Within DFT (PBEsol), Hf2Nb2C3N in R3m is found to have a cell volume per atom of 11.4 Å³/atom.

Within optB88-vdW, ordered NbW₀.₇₅Mo₀.₂₅ in Pm, #6 (-4.5% biaxial strain parallel to (001)) is found to have a mean density of states in a window of roughly ±0.2 eV centred on EF of 0.554 states/eV per atom.

ordered Hf₀.₂₅Zr₀.₇₅S₂ in Pm, #6 was studied in DFT (PBEsol), where its mean first-shell distance ⟨R⟩ for the S site equals 2.604 angstrom.

ordered Ge₀.₅Si₀.₅O₂ in P2₁, #4 was studied in DFT (PBE), where its D_calc equals 2.947 g/cm³, its mean nearest-neighbor separation equals 1.673 angstrom, its lattice constant a equals 5.079 angstrom, its b equals 5.116 angstrom, its cell parameter along the c axis equals 7.144 angstrom and its β (conventional cell) equals 90.28 deg.